DFT results

r2SCANh run on Ga2AlPAs2 (No. 44) finished: calculated band gap = 2.1 eV
r2SCAN run on Ge5Si11 (No. 6), biaxially strained by -1% in the (001) plane finished: calculated band gap = 0.6 eV
r2SCAN run on quartz-type GeO2 finished: calculated band gap = 3.9 eV [experiment: band gap = 6.6 eV (hexagonal, quartz type)]
HSE06@PBE run on Al2SeS (No. 31) finished: calculated band gap = 2.5 eV